Calculated properties

| Crystal | Case | Theory | Energy of mixing from Sb2Te3 and Bi2Te3 as such sheets [meV/atom] |
|---|---|---|---|
| BiSbTe3 | sheet | CHGNet 0.3.0 (machine-learned potential) | -15.08 |